Simulation summary

interstitial O near the interface of HfO2 on Si(001), 0.6 Å into the Si from interface 2, the lower (001) face of Si against HfO2, bonded to 2 Si at charge +2, bonded to 2 Si at charge 0 | hybrid DFT (HSE06) (remark: one site in one model; a metastable level; this method missed its lab check) | (+2/+1) charge transition level above the Si VBM 1.07 eV | distance of the (+2/+1) trap level below EC of Si 0.05 eV | (+2/+1) charge transition level above the VBM of amorphous HfO2 3.93 eV | energy from the +2/+1 transition level up to the amorphous HfO2 CBM 1.62 eV
amorphous In-Ga-Zn-O (In:Ga:Zn = 3:2:1), In atom (bonded to 5 O; to 6 O without the defect; 2.48 Å from the defect) at an O vacancy (charge +2; the missing O was bonded to 3 In and 1 Ga; nearest metals In at 2.3 Å, In at 2.4 Å, Ga at 2.4 Å, In at 2.5 Å and Ga at 3.7 Å) | DFT (r2SCAN) (remark: such values missed their lab check, which had only other elements; a learned potential made the glass) | ¹¹⁵In NMR quadrupolar coupling parameter C_Q 277 MHz | asymmetry parameter of the nuclear quadrupole interaction 0.20
AlN (aluminum nitride), calcium-carbon pair (Ca_Al–C_N), charge +1, spin 1/2, about Cs symmetry, nucleus: N with 4 Al at 1.85 to 1.90 Å, 2.82 Å from the atom with the most spin, mean of 2 alike | r2SCAN on HSE06 geometries (remark: this charge is never the stable one; in a test radical the isotropic part was over 25% off the all-electron value) | a_iso(¹⁴N) 4.41 MHz | ¹⁴N anisotropic hyperfine constant b (A∥ = a + 2b) 3.70 MHz
4H-silicon carbide, scandium-boron pair (Sc_Si–B_C), polytype: 4H, defect charge: -1, total spin: 1/2, C site: hexagonal, Si site: quasi-cubic, approx. defect point group: Cs | hybrid DFT (HSE06) | total boron spin population 0.55 electrons | total carbon spin population 0.17 electrons | total scandium spin population 0.20 electrons | total silicon spin population 0.08 electrons
bare Ta(110), surface Ta atom (bonded to H and 10 Ta, and to P of the adsorbate; 0.1 Å above the adsorbate-free surface's top heavy atom; Ta-Ta 2.78 to 3.55 Å, Ta-adsorbate P 2.43 Å; one of 2 alike) beside reacted PH3 (split into P (on Ta) and 3 × H (on Ta)), coverage 0.81 per nm² | PBEsol ΔSCF on r2SCAN+rVV10 geometries (remark: its lab check passed, but had no case like this; other products may be lower) | Ta 4f7/2 core-level binding energy relative to EF (calibrated against one experimental peak) 21.90 eV | Ta 4f7/2 relative binding energy (substrate line set to zero) 0.33 eV
bare (110)-oriented RuAl surface, ordered monolayer of the alkyne C6H10 (R-C≡CH → RCC* + ½ H2, R = butyl), Γ = 3.19 molecules nm⁻², 2/cell | optB88-vdW on rev-vdW-DF2 geometries (remark: this kind of calculation missed its lab check; r2SCAN+rVV10's magnetism here may be an artefact; such changes were mostly too negative; noisy by about 0.05 eV) | work-function modification Δϕ due to the coating -1.13 eV
SiMe3Cl adsorbed on α-quartz SiO2(10-10) with 7.6 vicinal silanols per nm², molecular adsorbate, areal density 0.76 nm⁻² | ωB97M-V//r2SCAN+rVV10 (remark: the same calculation in r2SCAN+rVV10 missed its lab check) | adsorbate binding energy Eb (more negative = stronger binding) -0.47 eV
gaseous BMe3(OMe2), name: (dimethyl ether)trimethylboron | binary-encounter-Bethe (BEB) theory on Hartree-Fock orbitals with an ωB97M-V threshold (remark: not checked against measurements) | electron-impact ionisation rate coefficient for Maxwellian electrons at kT = 2 eV 3.7e-16 m³/s | electron-impact ionisation rate coefficient for Maxwellian electrons at kT = 3 eV 3.1e-15 m³/s | electron-impact ionisation rate coefficient for Maxwellian electrons at kT = 5 eV 2.2e-14 m³/s | electron-impact ionisation rate coefficient for Maxwellian electrons at kT = 10 eV 1.2e-13 m³/s
stibnite Sb2S3 [Pnma], Ge on Sb's site, on the 4c site with 5 S neighbours at a mean 2.70 Å, with the pure elements as reservoirs | r2SCAN+rVV10 with HSE06 band edges (remark: not checked against measurements) | formation energy (EF = Eg/2) 0.34 eV | q minimizing the formation energy E_f(q) at EF = Eg/2 above the VBM -1 e
Ru [P63/mmc], cleavage through a sheet of Ga on Ru sites in the (0001) plane, 3.95 Ga per nm² or 1 per 4 primitive cells of the plane, neutral cell, cut between atomic planes 2.13 Å apart | DFT (r2SCAN) (remark: r2SCAN probably overstates the clean faces' magnetism) | rigid decohesion energy at an opening of 2.2 Å 4.586 J/m2 | rigid separation energy in the large-separation limit 5.013 J/m2
amorphous InGaZnO4 of low density (4.75 g/cm³), O atom (of a hydroxyl; neighbours Ga at 1.87 Å (which has 4 O), In at 2.19 Å (6 O), In at 2.60 Å (5 O); H at 0.993 Å; 0.99 Å from the defect) at interstitial H (charge +1; as a hydroxyl; nearest metals Ga at 2.3 Å, Ga at 2.6 Å, In at 2.7 Å, Ga at 2.9 Å and Ga at 3.1 Å) | r2SCAN with half a core hole (remark: such values missed their lab check; a learned potential made the glass; includes a lasting rearrangement of the glass) | O K-edge absorption onset shift relative to the same atom without the defect 1.53 eV | defect-induced shift of the same atom's O K-edge absorption centroid 1.47 eV
β-gallium oxide, hydrogen-titanium pair (H_i–Ti_Ga), charge +1, spin 1/2, on the Ga site with 6 O at a mean 2.00 Å, about C1 symmetry, nucleus: O with 2 Ga at 1.83 to 1.93 Å and 1 Ti at 1.99 Å, 1.99 Å from the atom with the most spin | hybrid DFT (HSE06) | l = 1 component of the spin population in the atom's PAW sphere -0.002 electrons